Calculated properties

LiCu2Ge (No. 225) by DFT-r2SCAN → magnetic moment 0.00 μB per atom